PBEsol+DMFT predicts that NbCu₃S₃Se (R3m, #160) has a theoretical band gap of 1.6 eV. DFT-HSE06 gives Sn₂PbCaTe₄ (Imma, #74) (Imma ordering, 46% unlike pairs) a density of 6.242 g/cm³, a mean distance to the nearest neighbour of 3.193 Å, a lattice constant a of 9.069 Å, a lattice constant b of 9.091 Å and a lattice constant c of 12.85 Å. PBE0 predicts that C₁₆H₆N₄O₄ (P2₁, #4) (P = 3 GPa) has a theoretical band gap of 2.4 eV. MS2 gives W₂CaO₆ (P3̄1m, #162) a theoretical band gap of 0.0 eV. BEEF-vdW gives Heusler InCo₂Fe (Fm3̄m, #225) a density of states within about 0.2 eV of the Fermi level of 0.437 states/eV per atom, a mean Fermi velocity of 4.692 10⁵ m/s, a spin polarisation near the Fermi level of -5.46 %, a shear modulus (Hill average) of 61.69 GPa, a Young's modulus (Hill average) of 162.8 GPa and an elastic constant C11 of 198.3 GPa. MS0 gives Ta2Co3NiSi6 (R3m) (at 9 GPa) a density of states within about 0.4 eV of the Fermi level of 0.331 states/eV per atom. DFT-HSE06 predicts that As₃N₅ (C2/c, #15) has a mean electron effective mass of 0.35 m_e. DFT-r2SCAN predicts that Co₃LaPu₄ (I4/mcm, #140) (remark: doubtful) has a lowest optical phonon at the zone centre (negative if imaginary) of -50.07 cm⁻¹. PET-OMat-S (machine-learned potential) predicts that CdPb₂NSb (P4/mmm, #123) has a shear modulus (Hill average) of 29.30 GPa, a Young's modulus (Hill average) of 75.68 GPa, an elastic constant C11 of 107.8 GPa, an elastic constant C12 of 45.36 GPa, an elastic constant C13 of 27.19 GPa and an elastic constant C33 of 128.7 GPa. DFT-HSE06 gives CdCu₂GeSeS₃ (P1, #1) (P1 ordering, 50% unlike pairs) an energy relative to the Cm order with 67% unlike pairs of 18.11 meV/atom. optPBE-vdW predicts that CdPd₃Mg₄ (R3̄m, #166) (keeping the Mg₄Pd₃Zn lattice) has a density of states within about 0.2 eV of the Fermi level of 0.352 states/eV per atom. DFT-PBEsol gives Sc4PdPt3 (R-3m) (on the lattice of Sc4PdNi3) a density of states within about 0.2 eV of the Fermi level of 0.627 states/eV per atom. DFT-HSE06 gives Li₂Na₂Rb₃CsTe₄ (Fmm2, #42) a formation energy of -1.1 eV/atom. mBEEF gives NiV₂ (I4/mcm, #140) a density of states within about 0.2 eV of the Fermi level of 1.049 states/eV per atom. DFT (LDA) gives HfNa₂Cs₂Se₄ (C222, #21) (keeping the Cs₂Na₂HfTe₄ lattice) a theoretical band gap of 2.0 eV. DFT-PBEsol gives TaWCo4Al2 (P4/mmm) a net magnetic moment of 0.5 μB/atom.